Computed values

Task: estimate the r²SCAN result for Vac$_{\mathrm{Se}}^{0}$ (site 3 of 3) in Hg$_{2}$Cd$_{2}$Se$_{3}$Te [P1, triclinic] (32-atom cell, chemical potentials of the pure elements).
Answer: energy of formation 1.5 eV

Task: estimate the r²SCAN result for F$_{\mathrm{i}}^{0}$ in CsGeO$_{6}$I [P312, trigonal] (27-atom cell, chemical potentials of the pure elements).
Answer: energy of formation 0.3 eV

Q: What does HSE give for O$_{\mathrm{i}}^{0}$ in LuLi$_{3}$Br$_{6}$ [C2, monoclinic] (50-atom cell, chemical potentials of the pure elements) (remark: doubtful: it includes the strain energy of another functional's geometry)?
A: The energy of formation is 0.4 eV.

Q: What does optB88-vdW give for Rh$_{\mathrm{Cu}}^{0}$ (4-fold site) in Cu$_{3}$Rh$_{3}$S$_{8}$ [R-3m, rhombohedral] (28-atom cell, chemical potentials of the pure elements) (remark: doubtful: it includes the strain energy of another functional's geometry)?
A: The energy of formation is -0.1 eV.

Task: estimate the PBEsol+D3(BJ) result for Se$_{\mathrm{i}}^{0}$ in Sb$_{2}$SeTe$_{2}$ [Pnma, orthorhombic] (40-atom cell, chemical potentials of the pure elements) (remark: doubtful: it includes the strain energy of another functional's geometry).
Answer: energy of formation 0.1 eV

Task: estimate the SevenNet-0 (machine-learned potential) result for Nb$_{\mathrm{i}}^{0}$ in NbTiBa$_{2}$O$_{6}$ [P4/mmm, tetragonal] (30-atom cell, chemical potentials of the pure elements).
Answer: energy of formation 6.5 eV

Task: estimate the r2SCAN+rVV10 result for a neutral S-on-Se antisite (site 4 of 5) in Be2Zn4SSe5 [P3m1] (48-atom cell, from the pure elements).
Answer: energy of formation -0.5 eV

Task: estimate the PET-OMat-S (machine-learned potential) result for a neutral Ga-on-Al antisite (site 3 of 3) in In3GaAl3N7 [Cm] (42-atom cell, from the pure elements).
Answer: energy of formation 1.8 eV

Q: What does HSE give for a neutral Te vacancy (site 5 of 5) in Cd3Zn3STe5 [P1] (24-atom cell, from the pure elements) (remark: doubtful: it includes the strain energy of another functional's geometry)?
A: The energy of formation is 2.7 eV.

Q: What does PET-OMat-S (machine-learned potential) give for Vac$_{\mathrm{Au}}^{0}$ (6-fold site) in Ga$_{2}$AgAu$_{5}$ [I4/mcm, tetragonal] (32-atom cell, chemical potentials of the pure elements)?
A: The energy of formation is 0.1 eV.

Q: What does GGA-PBEsol give for Vac$_{\mathrm{C}}^{0}$ in Hf$_{2}$CN [R3m, rhombohedral] (28-atom cell, chemical potentials of the pure elements)?
A: The energy of formation is 2.0 eV.

Q: What does MACE-MPA-0 (machine-learned potential) give for neutral antisite Se on the Te sublattice (site 1 of 2) in ordered NbS0.5Se0.5Te [P3m1] (24-atom cell, from the pure elements) (remark: doubtful: it includes the strain energy of another functional's geometry)?
A: The energy of formation is -0.5 eV.

Q: What does GGA-PBEsol give for Vac$_{\mathrm{In}}^{0}$ (12-fold site) in In$_{5}$RuLa [P4/mmm, tetragonal] (28-atom cell, chemical potentials of the pure elements)?
A: The energy of formation is 1.8 eV.

Q: What does r²SCAN give for a neutral Sc vacancy (next to 2 Pt) in Sc2IrPtIn4 [Amm2] (24-atom cell, from the pure elements)?
A: The energy of formation is 2.4 eV.

Q: What does GGA-PBEsol give for Si$_{\mathrm{Fe}}^{0}$ in Co$_{3}$FeSi$_{4}$ [R3, rhombohedral] (32-atom cell, chemical potentials of the pure elements)?
A: The energy of formation is 2.3 eV.

Task: estimate the HSE result for Al$_{\mathrm{Zn}}^{0}$ in AlZn$_{3}$Ag$_{3}$ [P6$_{3}$/m, hexagonal] (28-atom cell, chemical potentials of the pure elements) (remark: doubtful: it includes the strain energy of another functional's geometry).
Answer: energy of formation 0.2 eV

Q: What does HSE give for a neutral Au-on-Ga antisite in ScAuGa [P63/mmc] (36-atom cell, from the pure elements) (remark: doubtful: it includes the strain energy of another functional's geometry)?
A: The energy of formation is 0.3 eV.

Q: What does PET-OMat-S (machine-learned potential) give for a neutral Ca-on-In antisite in CaNi2In2 [I4/mmm] (25-atom cell, from the pure elements)?
A: The energy of formation is 0.3 eV.

Q: What does AM05 give for Vac$_{\mathrm{La}}^{0}$ in LaK$_{2}$RbBr$_{6}$ [R3, rhombohedral] (40-atom cell, chemical potentials of the pure elements) (remark: doubtful: it includes the strain energy of another functional's geometry)?
A: The energy of formation is 10.9 eV.

Task: estimate the r²SCAN result for Vac$_{\mathrm{Co}}^{0}$ in ZnPd$_{2}$CoSc$_{4}$ [R-3m, rhombohedral] (32-atom cell, chemical potentials of the pure elements).
Answer: energy of formation 0.7 eV

Q: What does HSE give for a neutral Pt-on-Ru antisite (next to 6 Pt and 6 Ru) in Ru5Pt3 [Cmm2] (32-atom cell, Ru-rich) (remark: doubtful: it includes the strain energy of another functional's geometry)?
A: The energy of formation is 0.0 eV.

Q: What does r2SCAN+D3(BJ) give for Vac$_{\mathrm{F}}^{0}$ (2-fold site) in NbNaRb$_{2}$OF$_{5}$ [I4mm, tetragonal] (30-atom cell, chemical potentials of the pure elements)?
A: The energy of formation is 7.1 eV.

Q: What does r2SCAN+D3(BJ) give for Vac$_{\mathrm{Zn}}^{0}$ in ZnMg$_{5}$ [R32, rhombohedral] (48-atom simulation cell, Zn-rich chemical potentials) (remark: doubtful)?
A: The energy of formation is 1.0 eV.

Q: What does r²SCAN give for Vac$_{\mathrm{O}}^{0}$ (site 3 of 4) in Lu$_{2}$Si$_{2}$O$_{7}$ [P2$_{1}$/c, monoclinic] (44-atom cell, chemical potentials of the pure elements)?
A: The energy of formation is 6.4 eV.